Relaxed structures from a DFT study of B at the Σ9 (114)[1-10] symmetric tilt grain boundary in fcc Rh

They can include metastable forms and reference structures, such as a clean host or a free molecule. Learned potentials proposed many of the starting structures, and made any amorphous part.

A bicrystal and its third vector (BRh216), relaxed in r2SCAN:
217
Lattice="10.7498 0 0 5.3749 11.4019 0.0034 0 0.0074 24.5485" pbc="T T T"
Rh 3.36 2.845 0.066
Rh 6.047 2.844 0.065
Rh 8.733 2.845 0.066
Rh 11.422 2.845 0.066
Rh 6.047 10.679 0.654
Rh 8.735 10.679 0.653
Rh 11.422 10.68 0.654
Rh 14.108 10.679 0.653
Rh 3.359 6.328 1.085
Rh 6.047 6.328 1.085
Rh 8.734 6.328 1.085
Rh 11.422 6.328 1.084
Rh 2.015 1.374 1.724
Rh 4.703 1.375 1.724
Rh 7.39 1.375 1.724
Rh 10.079 1.374 1.724
Rh 2.014 4.125 2.226
Rh 4.702 4.126 2.23
Rh 7.39 4.126 2.23
Rh 10.077 4.124 2.226
Rh 6.046 8.625 2.239
Rh 8.735 8.624 2.239
Rh 11.42 8.622 2.238
Rh 14.106 8.624 2.239
Rh 6.047 11.062 3.193
Rh 8.738 11.061 3.191
Rh 11.422 11.06 3.193
Rh 14.106 11.062 3.191
Rh 4.703 6.624 3.379
Rh 7.391 6.624 3.379
Rh 10.078 6.621 3.38
Rh 12.765 6.621 3.38
Rh 3.36 2.269 3.839
Rh 6.047 2.267 3.844
Rh 8.734 2.269 3.839
Rh 11.422 2.268 3.84
Rh 4.699 9.163 4.437
Rh 7.393 9.163 4.437
Rh 10.08 9.16 4.444
Rh 12.762 9.16 4.444
Rh 3.36 4.728 4.657
Rh 6.046 4.728 4.658
Rh 8.733 4.728 4.657
Rh 11.421 4.727 4.657
Rh 2.027 0.37 5.32
Rh 4.709 0.372 5.324
Rh 7.385 0.372 5.324
Rh 10.067 0.37 5.32
Rh 6.047 7.229 5.633
Rh 8.735 7.226 5.636
Rh 11.422 7.227 5.641
Rh 14.108 7.226 5.636
Rh 4.706 2.848 6.125
Rh 7.388 2.848 6.125
Rh 2.022 2.853 6.124
Rh 10.072 2.853 6.125
Rh 6.047 9.856 6.605
Rh 8.737 9.872 6.621
Rh 11.422 9.869 6.634
Rh 14.106 9.872 6.621
Rh 4.704 5.322 6.93
Rh 7.39 5.322 6.93
Rh 10.077 5.327 6.93
Rh 12.766 5.327 6.93
Rh 0.672 1 7.527
Rh 3.382 0.976 7.588
Rh 6.047 0.964 7.6
Rh 8.713 0.976 7.588
Rh 4.706 7.929 7.827
Rh 7.388 7.929 7.827
Rh 10.077 7.938 7.828
Rh 12.767 7.938 7.828
Rh 3.364 3.441 8.401
Rh 6.047 3.424 8.412
Rh 8.73 3.441 8.401
Rh 11.422 3.474 8.4
Rh 7.445 10.422 8.871
Rh 15.398 10.422 8.871
Rh 10.081 10.479 8.899
Rh 12.763 10.479 8.899
Rh 3.362 6.035 9.069
Rh 6.047 6.016 9.066
Rh 8.731 6.035 9.069
Rh 11.422 6.051 9.072
B 0.672 0.403 9.554
Rh 4.723 1.559 10.048
Rh 7.371 1.56 10.049
Rh 6.048 8.424 10.046
Rh 11.422 8.478 10.042
Rh 2.111 1.718 10.103
Rh 9.983 1.719 10.102
Rh 8.738 8.465 10.05
Rh 14.107 8.465 10.05
Rh 4.705 4.309 10.535
Rh 7.39 4.308 10.535
Rh 10.079 4.347 10.545
Rh 12.764 4.346 10.545
Rh 8.757 10.752 11.23
Rh 11.422 10.785 11.198
Rh 14.087 10.752 11.231
Rh 6.047 10.664 11.313
Rh 3.358 6.408 11.614
Rh 6.046 6.395 11.614
Rh 8.734 6.408 11.614
Rh 11.421 6.426 11.622
Rh 6.046 2.888 12.236
Rh 3.356 2.908 12.26
Rh 8.736 2.907 12.26
Rh 11.421 2.907 12.254
Rh 4.701 8.53 12.376
Rh 7.391 8.529 12.376
Rh 10.076 8.555 12.358
Rh 12.766 8.555 12.358
Rh 2.02 0.747 12.943
Rh 10.072 0.746 12.943
Rh 4.704 0.75 12.938
Rh 7.388 0.75 12.938
Rh 4.705 5.101 13.387
Rh 7.388 5.101 13.386
Rh 10.077 5.106 13.386
Rh 12.766 5.106 13.386
Rh 6.046 10.034 14.032
Rh 8.736 10.045 14.009
Rh 11.421 10.045 14.007
Rh 14.106 10.044 14.009
Rh 2.015 2.798 14.543
Rh 4.707 2.798 14.541
Rh 7.386 2.798 14.541
Rh 10.078 2.798 14.543
Rh 6.047 7.292 14.548
Rh 8.732 7.297 14.531
Rh 11.422 7.295 14.519
Rh 14.112 7.297 14.531
Rh 2.015 0.358 15.485
Rh 4.703 0.359 15.481
Rh 7.39 0.359 15.481
Rh 10.077 0.358 15.485
Rh 3.358 4.799 15.678
Rh 6.047 4.797 15.68
Rh 8.735 4.799 15.677
Rh 11.422 4.801 15.676
Rh 4.7 9.155 16.143
Rh 7.394 9.156 16.143
Rh 10.08 9.156 16.134
Rh 12.765 9.155 16.135
Rh 3.36 2.253 16.74
Rh 6.047 2.252 16.743
Rh 8.734 2.253 16.74
Rh 11.421 2.254 16.741
Rh 4.702 6.693 16.954
Rh 7.39 6.693 16.954
Rh 10.077 6.695 16.953
Rh 12.764 6.695 16.953
Rh 6.046 11.043 17.619
Rh 8.734 11.044 17.618
Rh 11.421 11.043 17.618
Rh 14.107 11.044 17.618
Rh 2.015 4.194 17.928
Rh 4.703 4.194 17.929
Rh 7.391 4.194 17.928
Rh 10.078 4.194 17.928
Rh 6.046 8.571 18.423
Rh 8.735 8.571 18.422
Rh 11.421 8.57 18.42
Rh 14.107 8.571 18.422
Rh 2.015 1.541 18.922
Rh 4.703 1.541 18.923
Rh 7.389 1.542 18.923
Rh 10.077 1.541 18.923
Rh 3.359 6.099 19.226
Rh 6.047 6.098 19.225
Rh 8.735 6.099 19.226
Rh 11.422 6.098 19.227
Rh 7.39 10.447 19.893
Rh 10.078 10.447 19.892
Rh 12.766 10.447 19.892
Rh 15.454 10.447 19.893
Rh 3.358 3.481 20.109
Rh 6.046 3.481 20.109
Rh 8.734 3.481 20.109
Rh 11.421 3.48 20.108
Rh 4.701 7.987 20.704
Rh 7.389 7.987 20.704
Rh 10.077 7.987 20.705
Rh 12.763 7.988 20.705
Rh 0.671 0.937 21.176
Rh 3.358 0.937 21.176
Rh 6.046 0.937 21.176
Rh 8.734 0.937 21.176
Rh 4.702 5.379 21.355
Rh 7.39 5.379 21.355
Rh 10.077 5.378 21.356
Rh 12.764 5.378 21.356
Rh 2.015 2.941 22.311
Rh 4.702 2.941 22.31
Rh 7.39 2.941 22.31
Rh 10.077 2.941 22.311
Rh 6.045 9.843 22.327
Rh 8.734 9.843 22.325
Rh 11.42 9.843 22.325
Rh 14.107 9.843 22.325
Rh 3.359 7.094 22.822
Rh 6.047 7.095 22.822
Rh 8.734 7.094 22.822
Rh 11.422 7.093 22.823
Rh 2.016 0.648 23.47
Rh 4.703 0.647 23.468
Rh 7.39 0.647 23.468
Rh 10.078 0.648 23.47
Rh 4.703 4.998 23.893
Rh 7.39 4.998 23.893
Rh 10.078 4.997 23.893
Rh 12.766 4.997 23.893
Rh 4.703 8.557 24.487
Rh 7.39 8.557 24.487
Rh 10.078 8.557 24.485
Rh 12.765 8.557 24.485
